zinc-blende BeSe (space group F-43m) | PBEsol on HSE06 bands + spin-orbit coupling | electron mobility (directional average, 300 K): 547.5 cm²/(V s) | μ_e along the stress axis at room temperature: 547.5 cm²/(V s) | average μ_e perpendicular to the stress direction at room temperature: 547.5 cm²/(V s) | direction-averaged hole drift mobility at room temperature: 271.8 cm²/(V s) | μ_p (∥ stress, 300 K): 271.8 cm²/(V s) | μ_p (⊥ stress, avg., 300 K): 271.8 cm²/(V s)
2H-SnS2, (0001) biaxial strain, ε = -1% | r²SCAN+D3(BJ) | elastic strain energy: 2.645 meV per atom | mean in-plane stress (negative in compression): -1.711 GPa